Computed values

When the molybdenum interstitial (Mo_i) in ordered ZnSe0.25S0.75 (P-43m) (chemically ordered alloy) is calculated with hybrid DFT (HSE06) (remark: a lower state may be missing; this method missed its lab check on levels), the PL band width W(300 K) for hole capture by the +1 state is 0.31 eV. We ran r2SCAN+rVV10//rev-vdW-DF2 on the dissociation of adsorbed Al(CH3)Cl into adsorbed AlCl and CH3 on the Al/Rh-terminated RhAl(110) surface bearing 5.9 Al(CH3) per nm² (in-plane cell area 1.01 nm²) (remark: the same calculation in rev-vdW-DF2 missed its lab check on clean surfaces' barriers; the layer rearranges into a higher form than its reference, and a lower one may exist; a lower path, on which other bonds change too, may exist; only an estimate, as no saddle converged) and found that its reaction barrier measured from the adsorbed reactant is 3.75 eV, its reverse barrier height, E_b,rev, from products at infinite separation on the surface is 2.51 eV and its coverage-induced shift of the transition-state energy from its clean-surface value, both relative to the gas phase is 3.59 eV. When the reaction Ru(cymene)(chd)* → Ru(chd)* + cymene* on Ru(0001) precovered with 5.0 H per nm² (1.59 nm² cell, chd: 1,3-cyclohexadiene, cymene: p-cymene) is calculated with harmonic transition-state theory on optB88-vdW//rev-vdW-DF2 (remark: the same calculation in rev-vdW-DF2 missed its lab check on clean surfaces' barriers; the search may have missed a lower arrangement of the layer; any barrier to entering the layer is left out; DFT didn't follow the whole path; may be too fast, as any rise to the separated fragments isn't counted), the decadic logarithm of the reactive sticking coefficient at 300 °C in the absence of blocking by the layer is 0.0. When a neutral C atom on Si's site in clean Si(001)-2×1, strained by −1.5% in its plane (in-plane supercell area of 2.29 nm²) is calculated with rev-vdW-DF2//r2SCAN+rVV10 (remark: r2SCAN+rVV10 missed its lab check), the E_seg (9th → 2nd atomic layer), negative when favorable is -0.18 eV. We ran hybrid DFT (HSE06) on nickel replacing zirconium (Ni_Zr) in m-ZrO2 (charge +2, spin 1, about C1 symmetry, nucleus: O with 1 Ni at 1.92 Å and 2 Zr at 2.38 to 2.55 Å, with the most spin) (remark: a lower, rearranged state exists) and found that its smallest-magnitude principal value of the ¹⁷O hyperfine tensor is 31.8 MHz, its ¹⁷O principal hyperfine coupling constant (middle by magnitude) is 34.4 MHz, its principal component of A(¹⁷O) with the largest absolute value is -161 MHz and its core correction A_1c to the ¹⁷O Fermi-contact hyperfine coupling is 62.7 MHz. When a Ga atom (in C2H6GaO; bonded to O and C, and to 2 O of the surface) of the adsorbed product of the step O-GaEt2* + H2O → O-GaEt(OH)* + C2H6 (earlier: GaEt3 binds at O-H and loses Et as C2H6) on hydroxylated m-HfO2(-111) slab with 2.3 singly coordinated and 2.3 bridge-bonded OH groups per nm² of surface (surface coverage 0.76 nm⁻²) is calculated with r2SCAN ΔSCF on r2SCAN+rVV10 geometries (remark: its lab check passed, but had no case like this; its calibration, in a metal, may not carry over; the product may have lower forms), the Ga 2p3/2 core-level binding energy (CLBE, from the surface's pre-adsorption vacuum level, aligned to one measured peak) is 1122.69 eV. When an ordered alloy with Nb on 1 of 16 W sites in W (Im-3m) (neutral W15Nb cell of symmetry Pm-3m, in tension along [100], other stresses relaxed) is calculated with DFT (PBEsol), the true axial stress σ_t under 1% tensile strain is 4.09 GPa, the true axial stress σ_t under 2.5% tensile strain is 9.90 GPa, the true axial stress σ_t under 5% tensile strain is 18.1 GPa, the true axial stress σ_t under 7.5% tensile strain is 24.2 GPa, the true axial stress σ_t under 10% tensile strain is 28.3 GPa and the true axial stress σ_t under 12.5% tensile strain is 29.7 GPa. When ZrN (Fm-3m) (under equibiaxial tensile strain in the (100) plane, relaxed along the normal) is calculated with DFT (PBEsol) (remark: not checked against measurements; in r2SCAN an instability sets in before the peak), the theoretical biaxial strength at the first true-stress peak is 36.4 GPa and the biaxial engineering strain at peak stress is 14 %. When the platinum interstitial (Pt_i) in sphalerite-type CdTe is calculated with hybrid DFT (HSE06), the nearest-neighbour Pt–Te distance, charge state +1 is 2.67 Å and the nearest-neighbour Pt–Te distance, charge state 0 is 2.73 Å. When an O atom (bonded to 3 Ga at 1.84 to 2.32 Å) in amorphous In-Ga-Zn-O (In:Ga:Zn = 2:3:1) (pristine structure from quench run 4) is calculated with LAK on r2SCAN geometries (remark: such values missed their lab check; a learned potential made the glass), the ¹⁷O quadrupole coupling C_Q (eQV_zz/h) is 4.77 MHz. We ran harmonic transition-state theory on RPBE//rev-vdW-DF2 on the reaction Co(Me-amd)2* → Co(CH3NC(CH3)NCH2)(Me-amd)* + H* on Co/Si-terminated CoSi(100) precovered with 6.4 Cl per nm² (1.56 nm² cell, Me-amd: N,N'-dimethylacetamidinate) (remark: the barrier may be far too high, as the path may not begin at the reactant's lowest pose; the surface itself rearranges; the layer rearranges into a higher form than its reference, and a lower one may exist; the barrier may be too low, as DFT didn't follow the whole path; may be too fast, as any rise to the separated fragments isn't counted) and found that its decadic logarithm of the reactive sticking coefficient at 300 °C in the absence of blocking by the layer is -34.3. We ran rev-vdW-DF2 on TiSi2(131) (C54 structure) with mixed Si/Ti termination and subsurface interstitial F (axes a < b < c, the most weakly bound atom of an adsorbed layer of 9.5 F atoms/nm² (7 per cell), with the others left on the surface, most stable site 2.15 to 4.3 Å deep) (remark: metastable, as a structure with a displaced host atom lies lower) and found that its lowest of the three F normal-mode frequencies in a rigid host is 200 1/cm, its frequency ν of the second stiffest of the three localized F modes with the host held fixed is 313 1/cm and its highest of three vibrational eigenfrequencies with only the F atom free to move is 476 1/cm. We ran HSE06-D3(BJ)//r2SCAN+rVV10 on the reaction Ga(C2H5)3(g) → Ga(C2H5)2* + C2H5* (dissociative adsorption; Ga(C2H5)2 goes to the Sb atom and C2H5 to the Al atom) at two bonded surface atoms (bare Al and bare Sb) on AlSb(110) surface without adsorbates (A = 1.61 nm² per surface cell) (remark: not checked against measurements) and found that its E_ads before reaction (negative = bound) is -1.46 eV and its energy change on going from the separated reactants to the product is -1.98 eV. When the reaction Sn-O + HBr → Sn-Br + H-O of one molecule with one Sn-O bond in amorphous SnO2 (at one 2.23 Å bond picked for a low transition state, with the attacked Sn bonded to 6 O, and the leaving O to 3 Sn at angles of 99° and 147° to the bond) is calculated with r2SCAN+rVV10 (remark: a learned potential made the glass; other bonds change too; the molecule splits at another bond first; the energy may include a settling of the glass), the change in zero-point energy on reaction (from the free molecule and the empty glass) is 0.18 eV. We ran r2SCAN+rVV10//rev-vdW-DF2 on (CH3)3CN-precovered Mo(110) (2.9 (CH3)3CN per nm²) with adsorbed HI (in-plane cell area 1.75 nm²) (remark: the same calculation in rev-vdW-DF2 missed its lab check on clean surfaces) and found that its adsorption energy, with more negative values meaning stronger binding is -0.77 eV. We ran r2SCAN+rVV10 on rescaled r2SCAN geometries on the iodine interstitial (I_i) in HfN (Fm-3m) (I on the N site with the host atom pushed off it, p(HI) = p(H2) = 1 bar, assuming no compound formation) (remark: not checked against measurements; the lowest interstitial has a host atom off its site, which may take a high barrier to reach; the small cell strains the interstitial, raising its energy) and found that its log10 of the equilibrium concentration of dissolved I in atoms per host atom at 100 °C is -197.3, its log10 of the equilibrium concentration of dissolved I in atoms per host atom at 400 °C is -111.5 and its log10 of the equilibrium concentration of dissolved I in atoms per host atom at 800 °C is -71.7.